Simulation summary

Q: What does DFT (PBE) give for AgLiTa2O6 [Cmmm] (at 4 GPa)?
A: The first-shell Ta bond distance (max.) is 1.996 Å and the ΔV/V is -2.422 %.

Q: What does DFT (PBEsol) give for Ba2LaTaO6 [No. 12] (+2% biaxial strain in the (001) plane)?
A: The first-shell Ta bond distance (max.) is 2.012 Å and the εzz (z normal to the (001) plane) is -1.974 %.

Q: What does DFT (PBEsol) give for TaNbO5 [No. 10] (-0.5% biaxial strain in the (100) plane)?
A: The first-shell Ta bond distance (max.) is 2.053 Å and the εzz (z normal to the (100) plane) is -0.040 %.

Task: estimate the DFT (PBEsol) result for TaNb3P4 [No. 5] (-0.5% uniaxial strain along [100]).
Answer: first-shell Ta bond distance (max.) 2.524 Å and mean lateral strain ε_lat 0.142 %